[r²SCAN] IrMn3 in P6_3/mmc, external pressure of 2 GPa: lattice constant a = 5.117 Å, lattice constant c = 3.995 Å, density = 13.09 g/cm³, mean distance to the nearest neighbour = 2.430 Å, mean distance from the Ir site to its 12 nearest neighbours = 2.551 Å [experimental value: IrMn3 (L12 (AuCu3 type), Pm-3m) at ambient pressure: density 11070 kg/m³]
[r²SCAN] Al2Cu5 in I4/mmm, external pressure of 2.5 GPa: reflectance at 589 nm = 70.97 %, refractive index at 589 nm = 1.127, extinction coefficient at 589 nm = 3.317, refractive index at 193 nm = 1.249, extinction coefficient at 193 nm = 1.920
[revPBE0] Y2SiCrO8 in I-4, external pressure of 2 GPa: calculated band gap = 2.75 eV
[GLLB-SC] monoclinic digallium triselenide, under +5.4% shear between [100] and [010]: calculated band gap = 2.17 eV [experimental value: unstrained Ga2Se3 (β, Cc): band gap 1.96 eV (300 K, indirect, electroabsorption)]